Calculated properties

1. rutile germania in No. 136, substitutional cobalt impurity at the germanium site, charge 0, spin 1/2, about D2h symmetry, nucleus: O with 3 Ge at 1.87 to 1.94 Å, 4.3 Å from the atom with the most spin, mean of 2 alike: r2SCAN on HSE06 geometries (remark: in a test radical the isotropic part was over 25% off the all-electron value) ¹⁷O isotropic hyperfine coupling constant 0.77 MHz, electron–nuclear dipolar coupling constant T for ¹⁷O (A∥ = A$_{iso}$ + 2T) 0.45 MHz
2. cubic yttria in No. 206, substitutional nitrogen impurity at the oxygen site complexed with a substitutional silicon impurity at the yttrium site, charge +3, spin 1/2, on the Y site with 6 O at a mean 2.28 Å, about C1 symmetry, nucleus: O with 1 N at 1.38 Å and 3 Y at 2.30 to 2.55 Å, 1.38 Å from the atom with the most spin: HSE06 ¹⁷O isotropic hyperfine coupling constant -19.7 MHz, electron–nuclear dipolar coupling constant T for ¹⁷O (A∥ = A$_{iso}$ + 2T) -35.5 MHz, ¹⁷O nuclear quadrupole coupling e²Qq/h -11.8 MHz, quadrupole asymmetry parameter 0.54, Voronoi spin population of the atom 0.194 electrons, s-projected spin magnetization within the atom's PAW sphere 0.003 electrons
3. cubic magnesium oxide (MgO) in No. 225, substitutional nitrogen impurity at the oxygen site complexed with an oxygen vacancy, charge +2, spin 1/2, about C2 symmetry, nucleus: O with 6 Mg at 2.07 to 2.17 Å, 2.9 Å from the atom with the most spin, mean of 2 alike: DD-PBE0 on HSE06 geometries ¹⁷O isotropic hyperfine coupling constant -4.18 MHz, electron–nuclear dipolar coupling constant T for ¹⁷O (A∥ = A$_{iso}$ + 2T) -3.38 MHz, ¹⁷O nuclear quadrupole coupling e²Qq/h -0.71 MHz, Voronoi spin population of the atom 0.017 electrons
4. BN in F-43m, C on B's site next to O on N's site, charge -1, spin 1/2, about Cs symmetry, nucleus: O with 3 B at 1.46 to 1.52 Å, part of the defect, 2.1 Å from the atom with the most spin: r2SCAN on HSE06 geometries (remark: in a test radical the isotropic part was over 25% off the all-electron value) ¹⁷O isotropic hyperfine coupling constant -47.2 MHz, electron–nuclear dipolar coupling constant T for ¹⁷O (A∥ = A$_{iso}$ + 2T) -11.1 MHz
5. HZO (HfZrO$_4$) in No. 7, substitutional aluminum impurity at the hafnium site complexed with a substitutional tungsten impurity at the hafnium site, polar orthorhombic phase, Hf and Zr in alternate (001) planes, charge -2, spin 3/2, about C1 symmetry, nucleus: O with 2 Zr at 2.01 to 2.14 Å and 1 W at 2.07 Å, 2.07 Å from the atom with the most spin: PBEsol on HSE06 geometries ¹⁷O isotropic hyperfine coupling constant -2.01 MHz, electron–nuclear dipolar coupling constant T for ¹⁷O (A∥ = A$_{iso}$ + 2T) 1.81 MHz, Voronoi spin population of the atom 0.112 electrons
6. theta-aluminum oxide, hydrogen interstitial complexed with a hydrogen interstitial, charge -1, spin 1/2, about C1 symmetry, nucleus: O with 3 Al at 1.76 to 1.83 Å, 2.53 Å from the atom with the most spin: r2SCAN on HSE06 geometries (remark: this charge is never the stable one; in a test radical the isotropic part was over 25% off the all-electron value) ¹⁷O isotropic hyperfine coupling constant -33.6 MHz, electron–nuclear dipolar coupling constant T for ¹⁷O (A∥ = A$_{iso}$ + 2T) -6.69 MHz
7. alpha-quartz SiO2 in P3221, C on O's site next to interstitial K, charge 0, spin 1/2, about C1 symmetry, nucleus: O with 2 Si at 1.61 to 1.62 Å, 2.78 Å from the atom with the most spin: HSE06 ¹⁷O isotropic hyperfine coupling constant -3.90 MHz, electron–nuclear dipolar coupling constant T for ¹⁷O (A∥ = A$_{iso}$ + 2T) -5.17 MHz, ¹⁷O nuclear quadrupole coupling e²Qq/h -5.19 MHz, quadrupole asymmetry parameter 0.27, Voronoi spin population of the atom 0.029 electrons, s-projected spin magnetization within the atom's PAW sphere 0.001 electrons
8. baddeleyite (zirconium dioxide), substitutional magnesium impurity at the zirconium site complexed with a substitutional nitrogen impurity at the oxygen site, charge 0, spin 1/2, on the O site with 3 Zr at a mean 2.09 Å, about C1 symmetry, nucleus: O with 1 N at 1.37 Å, 1 Mg at 2.16 Å and 1 Zr at 2.22 Å, 1.37 Å from the atom with the most spin: DD-PBE0 on HSE06 geometries ¹⁷O isotropic hyperfine coupling constant -16.9 MHz, electron–nuclear dipolar coupling constant T for ¹⁷O (A∥ = A$_{iso}$ + 2T) -33.8 MHz, ¹⁷O nuclear quadrupole coupling e²Qq/h -12.1 MHz, Voronoi spin population of the atom 0.187 electrons
9. orthorhombic hafnia (HfO$_2$) in No. 29, substitutional carbon impurity at the oxygen site complexed with an oxygen vacancy, charge +3, spin 1/2, on the O site with 3 Hf at a mean 2.10 Å and the O site with 4 Hf at a mean 2.18 Å, about C1 symmetry, nucleus: O with 4 Hf at 2.12 to 2.32 Å, 2.77 Å from the atom with the most spin: PBEsol on HSE06 geometries (remark: the electron may be partly the host's own) ¹⁷O isotropic hyperfine coupling constant -12.2 MHz, electron–nuclear dipolar coupling constant T for ¹⁷O (A∥ = A$_{iso}$ + 2T) -5.30 MHz, ¹⁷O nuclear quadrupole coupling e²Qq/h 0.98 MHz, Voronoi spin population of the atom 0.039 electrons
10. hafnon (hafnium silicate), substitutional lanthanum impurity at the hafnium site complexed with a substitutional titanium impurity at the hafnium site, charge +1, spin 1, about C1 symmetry, nucleus: O with 1 Si at 1.65 Å and 2 Hf at 2.15 to 2.30 Å, 2.23 Å from the atom with the most spin: PBEsol on HSE06 geometries ¹⁷O isotropic hyperfine coupling constant -17.6 MHz, electron–nuclear dipolar coupling constant T for ¹⁷O (A∥ = A$_{iso}$ + 2T) -23.7 MHz, ¹⁷O nuclear quadrupole coupling e²Qq/h 3.26 MHz, Voronoi spin population of the atom 0.295 electrons
11. tetragonal rutile tin dioxide, substitutional technetium impurity at the tin site, charge +2, spin 1/2, about D2h symmetry, nucleus: O with 3 Sn at 2.05 to 2.07 Å, 3.62 Å from the atom with the most spin, mean of 4 alike: HSE06 ¹⁷O isotropic hyperfine coupling constant -1.02 MHz, electron–nuclear dipolar coupling constant T for ¹⁷O (A∥ = A$_{iso}$ + 2T) -0.41 MHz, ¹⁷O nuclear quadrupole coupling e²Qq/h 6.74 MHz, quadrupole asymmetry parameter 0.07, Voronoi spin population of the atom 0.001 electrons
12. beta-Ga2O3 in C2/m, Li on Ga's site, charge 0, spin 1, on the Ga site with 4 O at a mean 1.84 Å, about C1 symmetry, nucleus: O with 1 Li at 1.97 Å and 2 Ga at 2.02 Å, with the most spin: r2SCAN on HSE06 geometries (remark: in a test radical the isotropic part was over 25% off the all-electron value) ¹⁷O isotropic hyperfine coupling constant -49.4 MHz, electron–nuclear dipolar coupling constant T for ¹⁷O (A∥ = A$_{iso}$ + 2T) -62.3 MHz
13. antiferrodistortive STO, substitutional platinum impurity at the titanium site, charge -1, spin 1/2, about C1 symmetry, nucleus: O with 1 Ti at 1.92 Å, 1 Pt at 2.00 Å and 4 Sr at 2.63 to 2.90 Å, 2.0 Å from the atom with the most spin: PBEsol on HSE06 geometries (remark: some of the distortion may be the host's own) ¹⁷O isotropic hyperfine coupling constant -11.3 MHz, electron–nuclear dipolar coupling constant T for ¹⁷O (A∥ = A$_{iso}$ + 2T) -2.45 MHz, ¹⁷O nuclear quadrupole coupling e²Qq/h -5.75 MHz, Voronoi spin population of the atom 0.015 electrons
14. zircon (ZrSiO$_4$), zirconium vacancy, charge -1, spin 1/2, about C1 symmetry, nucleus: O with 1 Si at 1.70 Å and 1 Zr at 2.38 Å, with the most spin: PBEsol on HSE06 geometries (remark: this charge is never the stable one; the state is in doubt) ¹⁷O isotropic hyperfine coupling constant -17.9 MHz, electron–nuclear dipolar coupling constant T for ¹⁷O (A∥ = A$_{iso}$ + 2T) -90.9 MHz, ¹⁷O nuclear quadrupole coupling e²Qq/h -9.38 MHz, Voronoi spin population of the atom 0.624 electrons
15. monoclinic IGZO (InGaZnO$_4$) in No. 10, nitrogen interstitial, Ga and Zn ordered in rows, charge 0, spin 1/2, about Cs symmetry, nucleus: O with 1 Zn at 1.99 Å and 3 In at 2.13 to 2.18 Å, 3.84 Å from the atom with the most spin, mean of 2 alike: r2SCAN on HSE06 geometries (remark: in a test radical the isotropic part was over 25% off the all-electron value) ¹⁷O isotropic hyperfine coupling constant -4.84 MHz, electron–nuclear dipolar coupling constant T for ¹⁷O (A∥ = A$_{iso}$ + 2T) -1.57 MHz
16. rutile TiO2 in P42/mnm, Ru on Ti's site, charge +3, spin 1/2, about Cs symmetry, nucleus: O with 1 Ru at 1.84 Å and 2 Ti at 2.11 to 2.14 Å, 1.84 Å from the atom with the most spin, mean of 4 alike: DD-PBE0 on HSE06 geometries ¹⁷O isotropic hyperfine coupling constant -1.60 MHz, electron–nuclear dipolar coupling constant T for ¹⁷O (A∥ = A$_{iso}$ + 2T) -15.8 MHz, ¹⁷O nuclear quadrupole coupling e²Qq/h -3.64 MHz, Voronoi spin population of the atom 0.067 electrons